Q: What does RPBE//rev-vdW-DF2 give for SiH2CH3 adsorbed on Si-terminated CoSi2(111) precovered with 5.4 CH3 per nm² (1.12 nm² cell) (remark: the same calculation in rev-vdW-DF2 missed its lab check on clean surfaces; the surface itself rearranges)?
A: The ΔE<sub>f</sub> (vs. CH<sub>4</sub>(g), SiH<sub>4</sub>(g), H<sub>2</sub>(g)) is 0.28 eV and the coverage-induced change in adsorption energy from the clean surface (positive if weaker) is 0.26 eV.

Task: estimate the DFT (r2SCAN) result for an O interstitial near the Al<sub>2</sub>SiO<sub>5</sub>/GaN(0001) interface (5.4 Å into the GaN from interface 2, the N face, (000-1), of GaN against Al2SiO5, bonded to 4 Ga at charge +2, bonded to 3 Ga at charge -2, Fermi level at the VBM of GaN, against O2 molecules) (remark: one site in one model; not checked against measurements).
Answer: defect formation energy in charge state 0 1.69 eV, defect formation energy in charge state -1 4.44 eV and defect formation energy in charge state -2 6.08 eV

Task: estimate the DFT (r2SCAN) result for H interstitial near the o-Hf<sub>0.5</sub>Zr<sub>0.5</sub>O<sub>2</sub>(100)/a-SiO<sub>2</sub> interface (6.2 Å into the orthorhombic Hf0.5Zr0.5O2 from interface 2, bonded to 1 O at charge +1, bonded to 1 Hf + 1 Zr at charge -1, Fermi level at the VBM of orthorhombic Hf0.5Zr0.5O2, against H2 molecules) (remark: one site in one model; the H stays a proton, with its electrons on the stack's own atoms; not checked against measurements).
Answer: defect formation energy in charge state 0 2.46 eV

Task: estimate the optB88-vdW//rev-vdW-DF2 result for NH2 adsorbed on Mo(321) precovered with 6.3 I per nm² (1.11 nm² cell) (remark: the same calculation in rev-vdW-DF2 missed its lab check on clean surfaces).
Answer: formation energy relative to NH<sub>3</sub>(g) and H<sub>2</sub>(g) -1.12 eV and coverage-induced change in adsorption energy from the clean surface (positive if weaker) 0.62 eV

Task: estimate the hybrid DFT (HSE06) result for C interstitial near the amorphous HfO<sub>2</sub>/amorphous InGaZn<sub>4</sub>O<sub>7</sub> interface (4.5 Å into the amorphous InGaZn4O7 from interface 2, bonded to 3 O at charge +4, bonded to 1 Ga + 2 O at charge +2, Fermi level at the VBM of amorphous InGaZn4O7, against graphite) (remark: one site in one model; not converged with the cell's size; not checked against measurements).
Answer: defect formation energy in charge state +4 -8.26 eV and defect formation energy in charge state +2 -3.68 eV

Q: What does hybrid DFT (HSE06) give for near-interface oxygen vacancy in a-La<sub>2</sub>O<sub>3</sub>/a-SiO<sub>2</sub> (2.4 Å into a-La<sub>2</sub>O<sub>3</sub> from interface 1, 3 La neighbors, E<sub>F</sub> = E<sub>VBM</sub>(a-La<sub>2</sub>O<sub>3</sub>), O<sub>2</sub> molecule reference) (remark: one site in one model; a lower structure may be missing; not checked against measurements)?
A: The defect formation energy in charge state +2 is -1.44 eV.

Q: What does hybrid DFT (HSE06) give for the N-for-O substitution in amorphous Ga-Zn oxide with 5 Ga to every 1 Zn (O site, originally CN = 3 with r(O–Ga) = 1.84, 1.88, 1.90 Å, E<sub>C</sub> − E<sub>F</sub> = 0, w.r.t. ½N<sub>2</sub> and ½O<sub>2</sub>) (remark: a learned potential made the glass; not checked against measurements, and a related check on crystals missed; a single hole may be bound too weakly; one site in one model)?
A: The formation energy in charge state 0 is 4.48 eV.

Q: What does RPBE//rev-vdW-DF2 give for CF<sub>3</sub>C(O)CC(CF<sub>3</sub>)O adsorbed on Al/Cu-terminated θ-CuAl<sub>2</sub>(101) (remark: the same calculation in rev-vdW-DF2 missed its lab check)?
A: The formation energy referenced to gas-phase H<sub>2</sub>O, CH<sub>4</sub>, HF and H<sub>2</sub> is 11.56 eV.